Computed values

Crystal & Functional & Remark & −log₁₀ K$_a$ (T = 25 °C) \\
\hline
the aqueous equilibrium [CoCl3(H2O)3]⁻ ⇌ [CoCl3(OH)]²⁻ + 2 H2O + H⁺ & PBE0-D3(BJ)/SMD//B3LYP-D4 with 12 explicit outer waters & the same calculation in ωB97M-V/SMD missed its lab check; the method's mean absolute error on like measurements is 2.2 log units & 2.0 \\